First-principles data

Within r2SCAN+rVV10, the Y_Al defect in cubic In3AlAs4 (P-43m) (ordered alloy) is found to have a Bader charge of the Y atom (defect charge 0) of 1.82 e.

Within RPBE//r2SCAN+rVV10, the reaction N-H* + Mo(NtBu)2(NMe2)2 → N-Mo(NtBu)2(NMe2)* + HNMe2 (first ligand exchange) on β-Si3N4(0001) substrate with reactive-site densities of 6.0 NH2/nm² and 6.0 NH/nm² (in-plane supercell area 1.50 nm²) (remark: not checked against measurements) is found to have an adsorption energy before reaction (negative if bound) of 0.54 eV, a reaction energy (from the separated reactants to the separated products) of 0.53 eV and a reaction energy (from the separated reactants to the adsorbed products, before desorption) of 2.06 eV.

Within PBE0-D3(BJ)//ωB97X-D3(BJ), the gas-phase protolysis Ir(CH2CHCH2)(CO)3 + CH3OH → Ir(CH3O)(CO)3 + CH3CHCH2 (remark: the same calculation in ωB97M-V missed its lab check on transition metals' reaction enthalpies) is found to have a reaction enthalpy at 298 K of 41.9 kJ/mol.

An In atom (bonded to 6 O; 3.85 Å from the defect) at interstitial H (charge -1; as a hydroxyl; nearest metals Zn at 2.4 Å, Ga at 2.5 Å, In at 2.7 Å, In at 2.7 Å and In at 2.7 Å) in amorphous In-Ga-Zn oxide (In:Ga:Zn = 2:1:3) was studied in r²SCAN (remark: not checked against measurements; a learned potential made the glass; metals trap two of the electrons, and in HSE06 such forms are almost never as stable as charge +1; includes a lasting rearrangement of the glass; without the cell's charged background, about 0.2 eV higher per unit of positive charge; with the core hole its sign may differ), where its initial-state In 1s binding-energy shift (relative to its element's mean in the defect-free film) equals 0.25 eV and its initial-state In 1s binding-energy shift (relative to the same atom without the defect) equals 0.19 eV.

One H2 molecule in methyl-terminated OSG (SiCOH) with Me/Si ≈ 0.33 (Si30C10O55H30 cell) (bottleneck of one cell, centre to nearest atom in the undisturbed glass: 2.27 Å, closest contact: H–H 2.19 Å, transition state) was studied in r2SCAN+rVV10 (remark: the glass is a bond-switching model; the gas only turns or shifts at the saddle; the top is approximate, as no saddle converged), where its Bader charge of the molecule equals -0.01 e, its bond length in the molecule equals 0.741 Å, its largest displacement of an atom of the glass equals 0.27 Å and its strain energy of the glass equals 0.02 eV.

the gas-phase reaction Al(NMe2)3 → AlH(NMe2)2 + MeN=CH2 was studied in r2SCAN-D4//PBE0-D3(BJ) (remark: not checked against measurements; the saddle lies below the separated products), where its activation enthalpy at 298 K (one step) equals 165.7 kJ/mol.

gaseous Sb(OH)⁺ (doublet, cation of: hydroxoantimony) was studied in ωB97X-D3(BJ), where its harmonic wavenumber (mode 1 of 3 in ascending order) equals 719 cm-1, its harmonic wavenumber (mode 2 of 3 in ascending order) equals 788 cm-1 and its harmonic wavenumber (mode 3 of 3 in ascending order) equals 3784 cm-1.

Within LAK ΔSCF on r2SCAN geometries, an O atom (of a hydroxyl; neighbours In at 2.14 Å (which has 5 O), In at 2.22 Å (6 O); H at 0.974 Å; 0.97 Å from the defect) at interstitial H (charge -1; as a hydroxyl; nearest metals In at 2.6 Å, In at 2.7 Å, In at 3.0 Å, Zn at 3.0 Å and In at 3.2 Å) in In-Ga-Zn oxide (amorphous, 4:2:3 metal atomic ratio) (remark: a learned potential made the glass; metals trap two of the electrons, and in HSE06 such forms are almost never as stable as charge +1; without the cell's charged background, about 0.2 eV higher per unit of positive charge) is found to have a core-level O 1s binding-energy shift (relative to its element's mean in the defect-free film) of 1.27 eV.

the loss of one CH3CH(CH2)CH3 ligand from Al(CH3CH(CH2)CH3)3F* to form Al(CH3CH(CH2)CH3)2F* + CH3CH(CH2)CH3* on the Al-terminated Al3Ti(110) facet was studied in optB88-vdW//rev-vdW-DF2 (remark: the same calculation in rev-vdW-DF2 missed its lab check; an earlier saddle may be higher; only an estimate, as no saddle converged), where its activation barrier from the adsorbed reactant equals 0.46 eV.

A Ga atom (neighbours O at 1.85, 1.90, 1.91, 1.98 and 2.13 Å; nearest metal Ga at 2.91 Å; 5.05 Å from the defect) at an O vacancy holding one H (charge 0; as H on metal; the missing O was bonded to 1 In and 3 Ga; nearest metals Ga at 1.9 Å, Ga at 2.1 Å, In at 2.3 Å, Ga at 2.3 Å and In at 3.5 Å) in amorphous In-Ga oxide (In:Ga = 1:5) was studied in r²SCAN (remark: not checked against measurements; a learned potential made the glass; it may ionize in a larger cell; this method's Ga and In couplings were 30 to 70% too small in two measured radicals; the isotropic part lacks core polarization; this form is never the stable one in HSE06), where its isotropic ⁶⁹Ga hyperfine coupling equals 142 MHz, its principal ⁶⁹Ga hyperfine value (smallest in size) equals 138 MHz, its principal ⁶⁹Ga hyperfine value (middle in size) equals 138 MHz and its principal ⁶⁹Ga hyperfine value (largest in size) equals 151 MHz.

Within HSE06 on r2SCAN geometries, an O atom (bonded to 2 In and 1 Ga; 3.22 Å from the defect) at interstitial H (charge -1; as H on metal; nearest metals In at 1.9 Å, In at 2.0 Å, In at 2.4 Å, Ga at 2.7 Å and Ga at 3.2 Å) in amorphous indium-gallium oxide (2:1 In:Ga) (remark: such values missed their lab check; a learned potential made the glass; usually not the lowest form at this charge) is found to have a quadrupole coupling C_Q of ¹⁷O of 3.47 MHz.

A C atom (in C2H5; bonded to 3 H and C) of reacted C2H4 (turned into C2H5 (with H from the slab, on Si)) on Si0.5Ge0.5(100)-(2×1) with the dangling bond of every dimer atom saturated by one H (adsorbate coverage of 0.82 per nm²) was studied in r2SCAN ΔSCF on r2SCAN+rVV10 geometries (remark: not checked against measurements; one random arrangement of the alloy; other products may be lower), where its core-level C 1s binding-energy shift (relative to C bonded to 2 H and C in gaseous C2H4) equals -1.42 eV, its initial-state part of the C 1s shift (relative to C bonded to 2 H and C in gaseous C2H4) equals 0.16 eV and its final-state (screening) part of the C 1s shift (relative to C bonded to 2 H and C in gaseous C2H4) equals -1.58 eV.

Within ωB97M-V//ωB97X-D3(BJ), the gas-phase dissociative electron attachment e⁻ + GaMe2(CH2Ph) → GaMe(CH2Ph)⁻ + CH3 (remark: not checked against measurements) is found to have a thermochemical threshold energy at 0 K of 1.84 eV.

Within PBE0-D3(BJ)//ωB97X-D3(BJ), the reactant complex of the gas-phase silylation RuF5 + Si2H6 → Ru(SiH3)F4 + SiH3F (quartet) (remark: not checked against measurements) is found to have an enthalpy at 298 K relative to the separated reactants of -80.5 kJ/mol.

Tricarbonyl(trimethylenemethane)ruthenium adsorbed on a full inhibitor layer of 3-hexyne (bound by hexyne + H* → C6H11*; 2.5 per nm²), less one molecule per cell, on amorphous HfO2 with 6.7 OH per nm² (1.19 nm² cell) was studied in rev-vdW-DF2//r2SCAN+rVV10 (remark: not checked against measurements; one patch of a glass that a learned potential made), where its molecular adsorption energy (negative if bound) equals -0.69 eV.

Within PBEsol ΔSCF on r2SCAN+rVV10 geometries, an N atom (in C2H6N; bonded to 2 C, and to Ga of the surface) of reacted ZrCp(NMe2)3 (split into C9H17N2Zr (on O and Zn) and C2H6N (on Ga)) on bare a-InGaZnO4 (adsorbate coverage of 0.86 per nm²) (remark: not checked against measurements; one small patch, and a learned potential made the glass; other products may be lower) is found to have a core-level N 1s binding-energy shift (relative to N bonded to 2 C and Zr in gaseous ZrCp(NMe2)3) of 0.75 eV.

AlN (wurtzite), In content 25% of all cation sites, In in alternate (0001) layers only (Al36In12N48 cell at zero stress, uniform ferroelectric switching through the h-BN-like structure) was studied in LDA (remark: the same calculation in r2SCAN+rVV10 missed its lab check; real films switch at far lower fields), where its intrinsic coercive field from the path's steepest slope (forward) equals 38.7 MV/cm and its intrinsic coercive field from the path's steepest slope (backward) equals 38.6 MV/cm.

Interstitial Au in monoclinic ZrO2 (P21/c) was studied in HSE06 (remark: a further charge may be stable; a lower state may be missing; the carriers may be the host's own; this method missed its lab check), where its highest stable charge equals 3 e.

Within r2SCAN-D4//ωB97X-D3(BJ), the gas-phase oxidative addition Ir(EtCp) + CH4 → IrH(EtCp)(CH3) (remark: the same calculation in ωB97M-V missed its lab check on activation energies; strong spin-orbit coupling is left out) is found to have a transition-state enthalpy at 298 K (relative to the separated reactants, singlet path, step 2 of 2) of -55.3 kJ/mol.

Within r²SCAN, a Zn atom (bonded to 4 O and 1 H; to 4 O without the defect; 1.81 Å from the defect) at interstitial H (charge -1; as H on metal; nearest metals Ga at 1.7 Å, Zn at 1.8 Å, Zn at 2.7 Å, Ga at 3.0 Å and Ga at 3.1 Å) in In-Ga-Zn oxide (amorphous, 2:2:1 metal atomic ratio) (remark: such values missed their lab check; a learned potential made the glass; usually not the lowest form at this charge) is found to have a quadrupole coupling C_Q of ⁶⁷Zn of 10.7 MHz and a field-gradient asymmetry η of 0.33.

H3O⁺-mediated Zr–O bond hydrolysis in ZrF3–OZr(OH)3 (ZrO2 cluster model) in aqueous solution (hydrolytic pathway, 1 M etchant, 3 added explicit waters) was studied in PBE0-D3(BJ)/SMD//B3LYP-D4 (remark: this method missed its lab check; the change with temperature is unreliable; the metal has fewer neighbors than in many solids, so may react far more easily than its film; the metal may hold too few waters; ωB97M-V's barriers on metals are below measured ones; forms with a further bridge, which can be much lower, were left out), where its log10 of the Eyring rate per bond in s⁻¹ (80 °C, 1 mol/L of etchant) equals 6.0 and its log10 of the Eyring rate per bond in s⁻¹ (160 °C, 1 mol/L of etchant) equals 7.5.

Within DD-RSH-CAM, the As_O defect in low quartz (SiO2) is found to have a distance from the As atom to its nearest neighbour, O (charge +2) of 2.00 Å, a displacement of the As atom from the lattice site (charge +2) of 1.08 Å, a distance from the As atom to its nearest neighbour, O (charge +1) of 2.01 Å, a displacement of the As atom from the lattice site (charge +1) of 1.12 Å, a distance from the As atom to its nearest neighbour, Si (charge 0) of 2.24 Å and a displacement of the As atom from the lattice site (charge 0) of 0.82 Å.

Within rev-vdW-DF2//r2SCAN+rVV10, an inhibitor layer of butanethiol (bound by BuSH → C4H9S* + H*) on NiSi(010) without adsorbates, in the Pnma convention that takes b as the shortest axis (in-plane cell area 1.13 nm²) (remark: r2SCAN+rVV10 missed its lab check on layers' densities and losses; the slab has a lower form) is found to have a saturation coverage (until sites run out or further molecules gain over 1.6 eV less than the first) of 4.4 molecules per nm².

dissociative electron ionisation of an isolated SiF3(O2CH) molecule giving neutral SiF2(O2CH), F⁺ and 2 outgoing electrons was studied in PBE0-D3(BJ)//ωB97X-D3(BJ) (remark: not checked against measurements), where its thermochemical threshold energy at 0 K equals 23.99 eV.